crystal	space group	theory	formation energy from the elements [eV per atom]	measured
tetragonal ReLiO₄	I4₁cd, No. 110	r²SCAN	-1.99	ReLiO4 (phase not stated): formation enthalpy = -1060.4 kJ/mol (298.15 K)
rhombohedral CdCaSe₂	R3̄m, No. 166	r2SCAN+rVV10	-1.48	-
Hf2WSi2	P4/mbm	r²SCAN	-0.74	-
trigonal Rh₆Na₁₁KF₃₆	P321, No. 150	HSE	-2.27	-
monoclinic P₁₅S₂	P2₁/c, No. 14	r2SCAN+rVV10	-0.01	-
orthorhombic Pd₂Mn	Pnma, No. 62	r²SCAN	-0.45	-
orthorhombic Ni₂Zr₃Sc₃	Amm2, No. 38	r²SCAN	-0.21	-
CuGa2O2(PO4)	C2	HSE	-1.85	-